According to PBEsol, BaV2HfO6 in P4/mmm has a density of states within about 0.2 eV of the Fermi level of 0.401 states/eV per atom, a spin polarisation near the Fermi level of 72.46 % and a largest spin moment on one atom of 1.556 μB. At the PBEsol level, CrV<sub>2</sub>ZnN in P4/mmm, No. 123 (lattice parameters set to CrFe<sub>2</sub>ZnN values) shows a density of states within about 0.2 eV of the Fermi level of 1.230 states/eV per atom, a shear modulus (Hill average) of 85.13 GPa, a Young's modulus (Hill average) of 235.8 GPa, an elastic constant C11 of 564.8 GPa, an elastic constant C12 of 315.8 GPa and an elastic constant C13 of 221.4 GPa. According to PBEsol, NbO (niobium monoxide) in Pm-3m, No. 221 ([111] axis strained uniaxially by +0.75%) has a density of states within about 0.2 eV of the Fermi level of 0.377 states/eV per atom, an energy relative to the unstrained cell of 0.611 meV/atom and a uniaxial stress, positive in tension of 2.238 GPa. According to optPBE-vdW, MoPd<sub>4</sub>Ag in Pmmm, No. 47 (biaxially strained by +2.4% in the (010) plane, cell otherwise fixed) has a density of states within about 0.2 eV of the Fermi level of 0.630 states/eV per atom, an energy relative to the unstrained cell of 17.92 meV/atom and a mean in-plane stress, positive in tension of 7.129 GPa.